[r2SCAN] B19 IrW, temperature: 600 K: percentage ratio of third-order to harmonic forces under classical thermal sampling = 16, four-phonon scattering as a percentage of all scattering of heat-carrying phonons = 31, percentage of lattice thermal conductivity from wave-like tunnelling = 0.00